First-principles data

Si(100)-(2×1), with one H on each dimer atom, carrying the product of Si-H* + Ru(dmpd)2 → Si-Ru(dmpd)* + Hdmpd (with further changes of bonds), reaction RuH(dmpd)* + H2 → RuH2* + Hdmpd, 1.18 nm² cell, gas at 10 Pa by transition-state theory on HSE06-D3(BJ)//r²SCAN+rVV10 (remark: not checked against measurements; a higher saddle may lie on the way; includes a rearrangement of the surface; other bonds change too; the precursor's own reaction is doubtful) → Arrhenius parameter Ea for the rate constant from the adsorbed state at 250 °C 1.15 eV, log10 of the first-order rate constant for reaction of the adsorbed species, in s⁻¹, at 250 °C 3.7, base-10 logarithm of the per-site forward rate in s⁻¹ at 250 °C, assuming no reverse reaction -5.7
disordered RuO2 layer on Ru(0001), with 3.8 OH per nm² (a model of ruthenium's native oxide), reaction O-H* + Hf(NMe2)4 → O-Hf(NMe2)3* + HNMe2 (Hf(NMe2)4 = tetrakis(dimethylamido)hafnium) at a full inhibitor layer of acetylacetone (enol) (bound by Hacac + OH* → C5H7O2* + H2O; 2.5 per nm²), 1.57 nm² cell, gas at 10 Pa by transition-state theory on r²SCAN+rVV10 (remark: not checked against measurements; an upper limit; its electronic state is in doubt; one patch of a glass that a learned potential made; with estimated vibrations) → Arrhenius parameter Ea for the rate constant from the adsorbed state at 250 °C 0.34 eV, log₁₀ of the Arrhenius prefactor for the surface reaction starting from the adsorbed state, in s⁻¹, at 250 °C 13.1, log10 of the first-order rate constant for reaction of the adsorbed species, in s⁻¹, at 250 °C 9.8, lg(k_rev/s⁻¹), T = 250 °C 11.5, log10 of the reaction probability at 250 °C 0.0
clean Co(0001), reaction CoCp(CO)2 → Co(C5H5)(CO)* + CO* (CoCp(CO)2 = dicarbonyl(cyclopentadienyl)cobalt) at a full inhibitor layer of (dimethylamino)trimethylsilane (bound by SiMe3(NMe2) → SiC5H14N* + ½ H2; 2.0 per nm²), 1.47 nm² cell, gas at 10 Pa by transition-state theory on r²SCAN+rVV10 (remark: not checked against measurements; from a constrained structure, not a true saddle; with estimated vibrations) → Arrhenius parameter Ea for the rate constant from the adsorbed state at 250 °C 0.25 eV, log₁₀ of the Arrhenius prefactor for the surface reaction starting from the adsorbed state, in s⁻¹, at 250 °C 13.1, log10 of the first-order rate constant for reaction of the adsorbed species, in s⁻¹, at 250 °C 10.7, lg(k_rev/s⁻¹), T = 250 °C 8.7, base-10 logarithm of the per-site forward rate in s⁻¹ at 250 °C, assuming no reverse reaction 4.2
a-HfO2 (6.7 OH/nm²), reaction OH* + OctSH → C8H17S* + H2O (OctSH = 1-octanethiol), 2.39 nm² cell, gas at 10 Pa by transition-state theory on rev-vdW-DF2//r²SCAN+rVV10 (remark: this method missed its lab check on sticking probabilities; a lower path may exist; one patch of a glass that a learned potential made) → Arrhenius parameter Ea for the rate constant from the adsorbed state at 250 °C 0.49 eV, log10 of the first-order rate constant for reaction of the adsorbed species, in s⁻¹, at 250 °C 7.5, lg(k_rev/s⁻¹), T = 250 °C 12.1, log10 of the reaction probability at 250 °C -3.4
bare Cu(111), reaction Hf(NMe2)4 → C8H23HfN4* + H* (by C-H scission; Hf(NMe2)4 = tetrakis(dimethylamido)hafnium) at a full inhibitor layer of butyltrihydroxysilane (bound by Si(nBu)(OH)3 → SiC4H11O3* + ½ H2; 5.4 per nm²), 1.48 nm² cell, gas at 10 Pa by transition-state theory on rev-vdW-DF2//r²SCAN+rVV10 (remark: not checked against measurements; a surface atom is drawn up, over an unknown barrier; from a constrained structure, not a true saddle; the reference layer relaxed to a lower form; with estimated vibrations) → Arrhenius parameter Ea for the rate constant from the adsorbed state at 250 °C 3.15 eV, log10 of the first-order rate constant for reaction of the adsorbed species, in s⁻¹, at 250 °C -20.4, log10 of the reaction probability at 250 °C -36.2
clean Ru(0001), reaction SiH2(NEt2)2 → SiH(NEt2)2* + H* (SiH2(NEt2)2 = bis(diethylamino)silane) at a full inhibitor layer of butanethiol (bound by BuSH → C4H9S* + ½ H2; 5.7 per nm²), less one molecule per cell,, 1.57 nm² cell, gas at 10 Pa by transition-state theory on rev-vdW-DF2//r²SCAN+rVV10 (remark: not checked against measurements; an unconfirmed saddle; with estimated vibrations) → Arrhenius parameter Ea for the rate constant from the adsorbed state at 250 °C 1.38 eV, log10 of the first-order rate constant for reaction of the adsorbed species, in s⁻¹, at 250 °C -1.9, lg(k_rev/s⁻¹), T = 250 °C 10.7, log10 of the reaction probability at 250 °C -16.2
a-SiO2 (4.1 OH/nm²), reaction O-H* + Ru(EtCp)2 → O-Ru(EtCp)* + EtCpH (Ru(EtCp)2 = bis(ethylcyclopentadienyl)ruthenium) at a full inhibitor layer of (dimethylamino)dimethyl(octyl)silane (bound by SiMe2(nOct)(NMe2) + H* → SiC10H23* + C2H7N; 2.8 per nm²), less one molecule per cell,, 1.45 nm² cell, gas at 10 Pa by transition-state theory on optB88-vdW//r²SCAN+rVV10 (remark: not checked against measurements; an unconfirmed saddle; one patch of a glass that a learned potential made; the reference layer relaxed to a lower form; the slab has a lower form; with estimated vibrations) → Arrhenius parameter Ea for the rate constant from the adsorbed state at 250 °C 1.97 eV, log10 of the first-order rate constant for reaction of the adsorbed species, in s⁻¹, at 250 °C -7.9, lg(k_rev/s⁻¹), T = 250 °C 10.6, log10 of the reaction probability at 250 °C -16.0
a-MoO3 with 4.1 OH/nm² (Mo native oxide model), reaction C4H9S* + H2O → BuSH + OH* at a full inhibitor layer of butanethiol (bound by BuSH + OH* → C4H9S* + H2O; 4.1 per nm²), 1.46 nm² cell, gas at 10 Pa by transition-state theory on rev-vdW-DF2//r²SCAN+rVV10 (remark: r2SCAN+rVV10 missed its lab check on layers' densities and losses; an upper limit; from a constrained structure, not a true saddle; one patch of a glass that a learned potential made; with estimated vibrations) → Arrhenius parameter Ea for the rate constant from the adsorbed state at 250 °C 1.37 eV, log10 of the first-order rate constant for reaction of the adsorbed species, in s⁻¹, at 250 °C 1.3, log10 of the reaction probability at 250 °C -11.3
O-Mo(NtBu)2(NMe2)* on amorphous Ta2O5 (4.7 OH nm⁻²) formed from (tBuN)2(NMe2)2Mo and O-H* by HNMe2 elimination, reaction Mo(NtBu)2(NMe2)* + H2 → MoH(NtBu)2* + HNMe2, 1.27 nm² cell, gas at 10 Pa by transition-state theory on r²SCAN+rVV10 (remark: not checked against measurements; one patch of a glass that a learned potential made; the reference surface relaxed to a lower form; the slab has a lower form) → Arrhenius parameter Ea for the rate constant from the adsorbed state at 250 °C 1.09 eV, log₁₀ of the Arrhenius prefactor for the surface reaction starting from the adsorbed state, in s⁻¹, at 250 °C 10.1, log10 of the first-order rate constant for reaction of the adsorbed species, in s⁻¹, at 250 °C -0.4, lg(k_rev/s⁻¹), T = 250 °C 0.7, Ea,des of the gaseous product at 250 °C (Arrhenius) 1.17 eV, log10 A (s⁻¹) for desorption of the gaseous product at 250 °C 17.5
clean TiN(100), reaction Ru(EtCp)(NC4H4) → C11H12NRu* + H* (by C-H scission, on the surface's metal atoms; Ru(EtCp)(NC4H4) = (ethylcyclopentadienyl)(pyrrolyl)ruthenium) at a full inhibitor layer of aniline (bound by aniline → C6H6N* + ½ H2; 4.5 per nm²), less one molecule per cell,, 1.78 nm² cell, gas at 10 Pa by transition-state theory on rev-vdW-DF2//r²SCAN+rVV10 (remark: not checked against measurements; with estimated vibrations) → Arrhenius parameter Ea for the rate constant from the adsorbed state at 250 °C 0.99 eV, log10 of the first-order rate constant for reaction of the adsorbed species, in s⁻¹, at 250 °C 3.6, log10 of the reaction probability at 250 °C -10.3
a-Si3N4 with 4.3 F/nm² and 4.3 NH/nm², reaction N-H* + Hf(MeCp)2Me(OMe) → N-Hf(MeCp)2Me* + MeOH (Hf(MeCp)2Me(OMe) = methoxo(methyl)bis(methylcyclopentadienyl)hafnium), 1.16 nm² cell, gas at 10 Pa by transition-state theory on HSE06-D3(BJ)//r²SCAN+rVV10 (remark: r2SCAN+rVV10 missed its lab check on sticking probabilities; its edge-sharing tetrahedra may be unusually reactive; one patch of a glass that a learned potential made; the slab has a lower form; with estimated vibrations) → Arrhenius parameter Ea for the rate constant from the adsorbed state at 250 °C 1.10 eV, log10 of the first-order rate constant for reaction of the adsorbed species, in s⁻¹, at 250 °C 0.8, lg(k_rev/s⁻¹), T = 250 °C 5.5, log10 of the reaction probability at 250 °C -8.1
clean Ir(111), reaction MoF6 → MoF5* + F*, 1.02 nm² cell, gas at 10 Pa by transition-state theory on r²SCAN+rVV10 (remark: this method missed its lab check on sticking probabilities; a higher saddle may lie on the way; the adsorbed molecule has a nearly broken bond; the saddle may be that of another motion) → Arrhenius parameter Ea for the rate constant from the adsorbed state at 250 °C 0.20 eV, log₁₀ of the Arrhenius prefactor for the surface reaction starting from the adsorbed state, in s⁻¹, at 250 °C 12.8, log10 of the first-order rate constant for reaction of the adsorbed species, in s⁻¹, at 250 °C 10.8, base-10 logarithm of the per-site forward rate in s⁻¹ at 250 °C, assuming no reverse reaction 4.2
clean W(110), reaction LaCp3 → C15H14La* + H* (by C-H scission; LaCp3 = tris(cyclopentadienyl)lanthanum) at a full inhibitor layer of (dimethylamino)trimethylsilane (bound by SiMe3(NMe2) → SiC5H14N* + ½ H2; 2.0 per nm²), less one molecule per cell,, 1.48 nm² cell, gas at 10 Pa by transition-state theory on rev-vdW-DF2//r²SCAN+rVV10 (remark: not checked against measurements; a higher saddle may lie on the way; an unconfirmed saddle; with estimated vibrations) → Arrhenius parameter Ea for the rate constant from the adsorbed state at 250 °C 0.52 eV, log10 of the first-order rate constant for reaction of the adsorbed species, in s⁻¹, at 250 °C 8.1, lg(k_rev/s⁻¹), T = 250 °C 1.1, log10 of the reaction probability at 250 °C 0.0
a-Al2O3 (7.2 OH/nm²), reaction O-H* + InMe3 → O-InMe2* + CH4 (InMe3 = trimethylindium) at a full inhibitor layer of (dimethylamino)trimethylsilane (bound by SiMe3(NMe2) + H* → SiC3H9* + C2H7N; 2.7 per nm²), 1.11 nm² cell, gas at 10 Pa by transition-state theory on optB88-vdW//r²SCAN+rVV10 (remark: not checked against measurements; from a constrained structure, not a true saddle; one patch of a glass that a learned potential made; the slab has a lower form; with estimated vibrations) → Arrhenius parameter Ea for the rate constant from the adsorbed state at 250 °C 1.05 eV, log10 of the first-order rate constant for reaction of the adsorbed species, in s⁻¹, at 250 °C 1.3, lg(k_rev/s⁻¹), T = 250 °C -10.1, log10 of the reaction probability at 250 °C -8.2
GaN(0001) with θ(OH) = 0.75 and θ(H2O) = 0.25 per top-layer Ga atom, reaction O-H* + Ru(tmm)(CO)3 → O-Ru(CO)3(tmm·H)* (Ru(tmm)(CO)3 = tricarbonyl(trimethylenemethane)ruthenium), 1.05 nm² cell, gas at 10 Pa by transition-state theory on r²SCAN+rVV10 (remark: this method missed its lab check on sticking probabilities; other bonds change too; the polar slab has an unscreened field; the slab has a lower form; with estimated vibrations) → Arrhenius parameter Ea for the rate constant from the adsorbed state at 250 °C 1.22 eV, log₁₀ of the Arrhenius prefactor for the surface reaction starting from the adsorbed state, in s⁻¹, at 250 °C 12.0, log10 of the first-order rate constant for reaction of the adsorbed species, in s⁻¹, at 250 °C 0.3, base-10 logarithm of the per-site forward rate in s⁻¹ at 250 °C, assuming no reverse reaction -8.5
OH-passivated 4H-SiC(0001) (one Si–OH bond per topmost Si), reaction Ru(dmbd)(CO)3 → Ru(dmbd)(CO)2* + CO (Ru(dmbd)(CO)3 = tricarbonyl(2,3-dimethylbutadiene)ruthenium), 0.98 nm² cell, gas at 10 Pa by transition-state theory on rev-vdW-DF2//r²SCAN+rVV10 (remark: this method missed its lab check on sticking probabilities; from a constrained structure, not a true saddle; on the hexagonally stacked one of this polytype's two terraces; with estimated vibrations) → Arrhenius parameter Ea for the rate constant from the adsorbed state at 250 °C 2.04 eV, log10 of the first-order rate constant for reaction of the adsorbed species, in s⁻¹, at 250 °C -8.6, log10 of the reaction probability at 250 °C -22.9
NH2/OH/NH-terminated amorphous Si2N2O (1.7, 3.4 and 3.4 groups/nm², respectively), reaction N-H* + Hf(NMe2)4 → N-Hf(NMe2)3* + HNMe2 (Hf(NMe2)4 = tetrakis(dimethylamido)hafnium) at a full inhibitor layer of (dimethylamino)trimethylsilane (bound by SiMe3(NMe2) + H* → SiC3H9* + C2H7N; 2.5 per nm²), 1.18 nm² cell, gas at 10 Pa by transition-state theory on r²SCAN+rVV10 (remark: not checked against measurements; its edge-sharing tetrahedra may be unusually reactive; one patch of a glass that a learned potential made; the slab has a lower form; with estimated vibrations) → Arrhenius parameter Ea for the rate constant from the adsorbed state at 250 °C 2.12 eV, log₁₀ of the Arrhenius prefactor for the surface reaction starting from the adsorbed state, in s⁻¹, at 250 °C 6.0, log10 of the first-order rate constant for reaction of the adsorbed species, in s⁻¹, at 250 °C -14.4, lg(k_rev/s⁻¹), T = 250 °C 8.8, log10 of the reaction probability at 250 °C -28.0
Cu2O(100) with 5.6 bridging OH per nm² (a model of copper's native oxide), carrying the product of O-H* + MoO2(acac)2 → O-MoO2(acac)* + Hacac, reaction MoO2(acac)* + H2 → MoHO2* + Hacac, 1.43 nm² cell, gas at 10 Pa by transition-state theory on optB88-vdW//r²SCAN+rVV10 (remark: not checked against measurements; the precursor's own reaction is doubtful) → Arrhenius parameter Ea for the rate constant from the adsorbed state at 250 °C 1.22 eV, log10 of the first-order rate constant for reaction of the adsorbed species, in s⁻¹, at 250 °C -0.6, lg(k_rev/s⁻¹), T = 250 °C 9.6, Ea,des of the gaseous product at 250 °C (Arrhenius) 0.78 eV, 250 °C desorption rate constant of the gaseous product, as log10(k/s⁻¹) 10.6, log10 of the reaction probability at 250 °C -13.6
bare CoSi2(111) slab with a Si-Co-Si top trilayer, reaction [C4H9S]* + HfCl4 → Cl* + [C4H9S]HfCl3 at a full inhibitor layer of butanethiol (bound by BuSH → C4H9S* + H*; 3.6 per nm²), 1.10 nm² cell, gas at 10 Pa by transition-state theory on rev-vdW-DF2//r²SCAN+rVV10 (remark: not checked against measurements; from a constrained structure, not a true saddle; with estimated vibrations) → Arrhenius parameter Ea for the rate constant from the adsorbed state at 250 °C 0.78 eV, log10 of the first-order rate constant for reaction of the adsorbed species, in s⁻¹, at 250 °C 5.1, log10 of the reaction probability at 250 °C -8.9
AlN(0001) with 0.75 ML NH2 and 0.25 ML NH3 on the surface Al atoms, after the reaction N-H* + MoOF4 → N-MoOF3* + HF, reaction MoOF3* + H2 → MoHOF2* + HF, 1.00 nm² cell, gas at 10 Pa by transition-state theory on optB88-vdW//r²SCAN+rVV10 (remark: not checked against measurements; the polar slab has an unscreened field; the precursor's own reaction is doubtful; the reference surface relaxed to a lower form) → Arrhenius parameter Ea for the rate constant from the adsorbed state at 250 °C 1.39 eV, log10 of the first-order rate constant for reaction of the adsorbed species, in s⁻¹, at 250 °C -3.3, lg(k_rev/s⁻¹), T = 250 °C 9.7, Ea,des of the gaseous product at 250 °C (Arrhenius) 0.46 eV, 250 °C desorption rate constant of the gaseous product, as log10(k/s⁻¹) 10.6, log10 of the reaction probability at 250 °C -16.4
OH-terminated wurtzite ZnO(0001) with a bridging hydroxyl density of 5.6 nm⁻², reaction O-H* + Ru(EtCp)2 → O-Ru(EtCp)* + EtCpH (Ru(EtCp)2 = bis(ethylcyclopentadienyl)ruthenium), 1.08 nm² cell, gas at 10 Pa by transition-state theory on r²SCAN+rVV10 (remark: this method missed its lab check on sticking probabilities; a higher saddle may lie on the way; the polar slab has an unscreened field) → Arrhenius parameter Ea for the rate constant from the adsorbed state at 250 °C 1.76 eV, log₁₀ of the Arrhenius prefactor for the surface reaction starting from the adsorbed state, in s⁻¹, at 250 °C 12.4, log10 of the first-order rate constant for reaction of the adsorbed species, in s⁻¹, at 250 °C -4.6, lg(k_rev/s⁻¹), T = 250 °C 9.3, log10 of the reaction probability at 250 °C -13.3
amorphous TiO2 with 4.1 OH per nm², reaction O-H* + TiCl4 → O-TiCl3* + HCl at a full inhibitor layer of acetylacetone (enol) (bound by Hacac + OH* → C5H7O2* + H2O; 2.0 per nm²), less one molecule per cell,, 1.46 nm² cell, gas at 10 Pa by transition-state theory on optB88-vdW//r²SCAN+rVV10 (remark: not checked against measurements; one patch of a glass that a learned potential made; with estimated vibrations) → Arrhenius parameter Ea for the rate constant from the adsorbed state at 250 °C 0.51 eV, log10 of the first-order rate constant for reaction of the adsorbed species, in s⁻¹, at 250 °C 8.2, lg(k_rev/s⁻¹), T = 250 °C 8.7, Ea,des of the gaseous product at 250 °C (Arrhenius) 0.31 eV, 250 °C desorption rate constant of the gaseous product, as log10(k/s⁻¹) 12.2, log10 of the reaction probability at 250 °C -0.2
wurtzite CoO(0001) with 5.7 bridging OH per nm² (a model of cobalt's native oxide), reaction C4H9O3P* + H* + H2O → BuPO3H2 + OH* at a full inhibitor layer of butylphosphonic acid (bound by BuPO3H2 → PC4H10O3* + H*; 2.8 per nm²), 1.40 nm² cell, gas at 10 Pa by transition-state theory on optB88-vdW//r²SCAN+rVV10 (remark: r2SCAN+rVV10 missed its lab check on layers' densities and losses; a higher saddle may lie on the way; an unconfirmed saddle; includes a rearrangement of the surface; this method nearly closes the oxide's gap; with estimated vibrations) → Arrhenius parameter Ea for the rate constant from the adsorbed state at 250 °C 1.34 eV, log10 of the first-order rate constant for reaction of the adsorbed species, in s⁻¹, at 250 °C 2.5
hydroxylated hexagonal La2O3(0001), with 10.0 OH per nm², reaction O-H* + HfCl4 → O-HfCl3* + HCl at a full inhibitor layer of butanethiol (bound by BuSH + OH* → C4H9S* + H2O; 5.8 per nm²), 1.20 nm² cell, gas at 10 Pa by transition-state theory on rev-vdW-DF2//r²SCAN+rVV10 (remark: not checked against measurements; a higher saddle may lie on the way; from a constrained structure, not a true saddle; other bonds change too; the slab has a lower form; the surface has many forms, and lower ones may exist; with estimated vibrations) → Arrhenius parameter Ea for the rate constant from the adsorbed state at 250 °C 2.25 eV, log10 of the first-order rate constant for reaction of the adsorbed species, in s⁻¹, at 250 °C -9.5, log10 of the reaction probability at 250 °C -24.1